Computed values

Within GGA-PBEsol, orthorhombic Ta2CN (Cmc21) is found to have a calculated bandgap of 0.00 eV. Within TM, orthorhombic Fe2CuSrF8 (Cmmm) is found to have a magnetic moment per atom of 0.75 μB/atom. Within GGA-PBEsol, CuRh2Se4 (I41/amd) is found to have a density of states within about 0.4 eV of the Fermi energy of 0.444 states/eV per atom. A tungsten-on-chromium substitution (WCr) (site 1 of 2) in rhombohedral ordered CrHf0.5Zr0.5N2 (R3m) (substitution level 1/8) was studied in r²SCAN, where its density of states within about 0.4 eV of the Fermi energy equals 0.290 states/eV per atom, its spin polarisation of the electronic states near the Fermi level equals 8.39 %, its total spin moment m_s of the cell equals 17.29 μ_B and its max. atomic spin moment m_s equals 2.517 μ_B.